Calculated properties

| Compound | System | Functional | Remark | Length of the shortest adsorbate-to-surface Br-Pt bond [Å] |
|---|---|---|---|---|
| HBr adsorbed on Pt(111), with a quarter layer of O in fcc hollows (2×2) | coverage 0.94 per nm², intact | rev-vdW-DF2 | at best metastable, as a reacted form is lower in r2SCAN+rVV10 | 2.73 |